DFT results

[AK13] ZrGeO4 (space group I-4m2): computed band gap = 3.71 eV
[rVV10] ordered Sn₀.₈Si₀.₂S₀.₈Se₁.₂ (space group P3m1, #156) (remark: doubtful: the gap is so narrow that the bands may be inverted): mean electron mass = 0.50 m_e